First-principles data

At the r2SCAN level, Au_In (4-fold site) in In3S4 (indium sulfide) (I4_1/amd, tetragonal) (1 out of 12) shows an energy of substitution of -0.2 eV.
According to r2SCAN, As substituting for S in K2CuVS4 (Fddd) (1 in 16) has an energy of substitution of 2.3 eV.